Computed values

[HSE06 hybrid DFT] wurtzite MgTe (remark: without LO-TO splitting): top optical phonon = 263 cm⁻¹
[r2SCAN+U] brannerite-type CuV2O6 (C2/m, No. 12) (remark: without LO-TO splitting): top optical phonon = 949 cm⁻¹
[r2SCANh] MgCd2S3 (Cmc2_1, No. 36) (remark: without LO-TO splitting): top optical phonon = 342 cm⁻¹